## NbAlTe2 (10-11) surface (space group P-3m1, No. 164)
DFT-PBEsol results
specific surface energy: 0.10 J m⁻²